| Formula | Symmetry | System | Functional | Remark | Result |
|---|---|---|---|---|---|
| SrBiAs | Cmcm | (001) surface, 6.5 Å film | PBEsol | - | surface energy σ 0.64 J/m^2 |
| Ni6Sc2Si | #164 | (0001) surface plane, 5.3 Å slab | HSE06 | doubtful | work function 4.48 eV |
| CrMnAl2 | - | (110) film, about 10 Å thick, with Cd for the outermost Al | r2SCAN | - | density of states N(E) averaged over approximately EF ± 0.2 eV 0.551 states/eV per atom |
| Ag2GeS2Te | #44 | (100) surface plane, 6.2 Å slab | r2SCAN | - | calculated bandgap energy 0.94 eV |
| Al3Au2RhZrHf2 | #38 | (010) surface plane, 11.6 Å slab | r2SCAN | - | calculated bandgap energy 0.00 eV |
| Bi2In3La | #15 | (001) surface plane, 13.8 Å slab | PET-OMat-S (machine-learned potential) | - | surface energy σ 0.32 J/m^2 |
| CaC2-III | #12 | N-for-C substitution (N_C) (5-fold site), 1 of 16 replaced | HSE06 | doubtful: it includes the strain energy of another functional's geometry | energy of substitution -1.07 eV |
| Mg3Ga | P-6m2 | (11-20) surface, 6.4 Å film | LDA | - | density of states N(E) averaged over approximately EF ± 0.2 eV 0.416 states/eV per atom |
| TaHfSe2Te2 | #12 | - | rVV10 | - | average volume per atom 26.9 Å3/atom |
| Ga4In2PAs5 | #8 | neutral In vacancy (V_In) (next to 2 As and 2 P), vs. pure elements, 36 atoms/cell | PET-OMat-S (machine-learned potential) | - | formation enthalpy 3.15 eV |
| Sc4SeS2 | R-3m | neutral Sc vacancy (3-fold site), 28-atom cell, from the pure elements | HSE06 | doubtful: it includes the strain energy of another functional's geometry | formation enthalpy 2.19 eV |
| ZrPdAs2 | - | (100) slab, thickness ≈ 8 Å, indices referred to the ordered cell, Zn substituted for the outermost Pd | PBEsol | doubtful | work function 4.56 eV |